r²SCAN+rVV10 run on AlMe2(OiPr) adsorbed on fluorinated monoclinic ZrO2(-111), with 18.0 F per nm², coverage 0.75 per nm², intact (remark: the surface is metastable, as it has a lower form; a bond of the surface opens) finished: min. d(O–Zr), adsorbate O to surface Zr = 2.11 Å, min. d(Al–F), adsorbate Al to surface F = 1.83 Å, largest-magnitude change in Al-O bond length on adsorption (signed) = 0.198 Å, largest-magnitude change in C-O bond length on adsorption (signed) = 0.082 Å, largest C-C bond length change upon adsorption = -0.011 Å